Computed values

When W₇Hf₂ [P3̄m1] (under biaxial strain of -3% in the (0001) plane, other dimensions fixed) is calculated with MVS, the near-Fermi-level density of states (DOS, window half-width ≈ 0.2 eV) is 0.677 states/eV per atom.
When Sr₄As₂ClBr [Imma] is calculated with PET-MAD-S 1.6+D3(BJ) (machine-learned potential), the polycrystalline shear wave velocity is 2.398 km s⁻¹ and the Debye temperature derived from elastic moduli is 251.8 K.
When TiVAl [I4mm] is calculated with TM, the net spin moment is 0.4 μB/atom.
We ran PBEsol on Hg₃BeS₄ [P4̄3m] (at p = 0.5 GPa) and found that its harmonic average of the effective mass of holes over crystal directions is 0.869 m_0 and its median optical transition energy is 3.983 eV.
When Cd₂Zn₄NiMn [P4/mmm] is calculated with LDA, the net spin moment is 0.4 μB/atom.
When Pd3In2Sn3 [R-3m] is calculated with r²SCAN+rVV10+SOC, the volume is 20 Å³ per atom.
We ran HSE06 on Pt₅Re₃ [Cmmm] and found that its calculated E_g is 0.0 eV.
We ran PBEsol on AuRuCa₂O₆ [R3] and found that its net spin moment is 0.1 μB/atom.
We ran WC on In₃NaP₂Te₂ [P4̄m2] (same cell size and shape as AgIn₃P₂Te₂) and found that its calculated E_g is 0.7 eV.
When BaLuTe2Br [P4/mmm] is calculated with PBEsol, the enthalpy of formation is -1.5 eV per atom.
We ran r2SCAN on FePb₂AsO₆ [Fm3̄m] (remark: not the ground state) and found that its electron effective mass is 0.61 m_0.
When Mo₆ZrP₄ [P6̄m2] (same cell size and shape as ZrFe₆P₄) is calculated with TASK, the near-Fermi-level density of states (DOS, window half-width ≈ 0.4 eV) is 0.591 states/eV per atom.
When NbVRu3Pb2 [R3m] (on the lattice of NbVRu3Ge2) is calculated with r2SCAN, the calculated E_g is 0.0 eV.
We ran HSE06 on BiTiPb₂Se₆ [R3̄] ((0001)-plane biaxial strain: -1%) and found that its near-Fermi-level density of states (DOS, window half-width ≈ 0.2 eV) is 0.379 states/eV per atom.
When PdMn₃Ti₄ [P4/mmm] (+0.8% strain applied along the [110] axis) is calculated with PBEsol, the near-Fermi-level density of states (DOS, window half-width ≈ 0.2 eV) is 0.686 states/eV per atom, the spin polarization ratio near the Fermi energy is -23.77 %, the largest single-site spin moment (m_max) is 0.307 μ_B, the elastic strain energy is 0.585 meV atom⁻¹ and the σ (uniaxial, tension positive) is 2.179 GPa.
When RhCoTa₄ [F4̄3m] is calculated with AM05 (remark: not the ground state; doubtful), the calculated E_g is 0.0 eV.